compound & symmetry & system & functional & result \\
\hline
Sr4Ir4CdInSi2 & I4mm & - & DFT-PBEsol & lowest optical phonon at the zone centre (negative if imaginary) 54.06 cm⁻¹ \\
Ca2Os2Ge2C & C2/m & - & DFT-r2SCAN & lowest optical phonon at the zone centre (negative if imaginary) 104.8 cm⁻¹ \\
SrBiS2Cl & C2/m & - & DFT-PBEsol & lowest optical phonon at the zone centre (negative if imaginary) 17.77 cm⁻¹; mean electronic relative permittivity 5.736; long-wavelength refractive index (mean over directions) 2.395 \\
B2NP & P-4m2 & - & PET-OMat-S (machine-learned potential) & lowest optical phonon at the zone centre (negative if imaginary) 253.5 cm⁻¹ \\
ZrSn2S3Se3 & R3 & - & r2SCAN+D3(BJ) & lowest optical phonon at the zone centre (negative if imaginary) 63.68 cm⁻¹ \\
Ti4PtZn & Cmmm & - & DFT-r2SCAN & lowest optical phonon at the zone centre (negative if imaginary) 62.87 cm⁻¹ \\
BaIr2Cu & R3m & under biaxial strain of -2.4% in the (0001) plane & DFT-PBEsol & lowest optical phonon at the zone centre (negative if imaginary) 56.04 cm⁻¹ \\
Cu2In & C2/c & under biaxial strain of +2.4% in the (010) plane & DFT-PBEsol & lowest optical phonon at the zone centre (negative if imaginary) 36.92 cm⁻¹ \\